DFT results

1. a-InGaZnO$_4$ (cooling rate 270 K/ps), H atom (of a hydroxyl; nearest O at 0.976 and 2.23 Å; its O has Zn at 2.05 Å (which has 4 O), Ga at 2.06 Å (5 O), In at 2.59 Å (6 O)) at interstitial H (charge +1; as a hydroxyl; nearest metals Ga at 2.4 Å, Zn at 2.5 Å, Zn at 2.6 Å, In at 2.9 Å and Zn at 2.9 Å): HSE06 on r2SCAN geometries (remark: such values missed their lab check, which had only other elements; a learned potential made the glass; includes a lasting rearrangement of the glass) quadrupole coupling C_Q of ²H 0.267 MHz, field-gradient asymmetry η 0.02